amorphous Si₃₆F₈O₆₈ representing fluorosilicate glass (SiOF) with 7 at.% F, reaction Si-O + NH3 → Si-NH2 + H-O of one molecule with one Si-O bond, one bond chosen as representative, 1.62 Å long, coordination 4 O at the attacked Si and 2 Si at the leaving O, angle at that O 142° by rev-vdW-DF2 on r2SCAN+rVV10 geometries (remark: not checked against measurements; the glass is a bond-switching model; other bonds change too) -> energy of the pre-reaction complex relative to the gas-phase molecule and the bare glass -0.26 eV
zinc-blende AlAs in F4̄3m, Ru_Al center, charge state +1, free-carrier scattering neglected by PBEsol (partly with r2SCAN force constants) + T-matrix and Boltzmann transport (remark: the same calculation in r2SCAN missed its lab check on dopants that give free carriers; the defect's scattering is probably a little low) -> defect concentration for a 10% reduction in lattice thermal conductivity at 300 K 8.1e+18 per cm³, defect concentration for a 50% reduction in lattice thermal conductivity at 300 K 1.1e+20 per cm³